Ba₂YAlS₅ (space group Cmc2₁); r2SCAN and r2SCAN+rVV10; high-frequency relative permittivity 4.85; ionic part of the relative permittivity 6.42; refractive index 2.20; birefringence magnitude 0.077; reflectance in the transparent region below the gap 0.141; αe 31.4 Å³ per formula unit